amorphous SiO2 slab bearing 1.4 free OH groups per square nanometer, recoil ejection of O from the surface, kick along the outward normal to the O atom, which has 2 O-Si bonds to the surface and lies 0.64 Å below the highest atom, 1.45 nm² cell at 0 K | r2SCAN meta-GGA (remark: a learned potential made the glass) | mean length of its O-Si bonds to the surface (before the kick): 1.67 Å | Bader charge of the kicked O (before the kick): -1.60 e | mean Bader charge of the Si bonded to it (before the kick): 3.21 e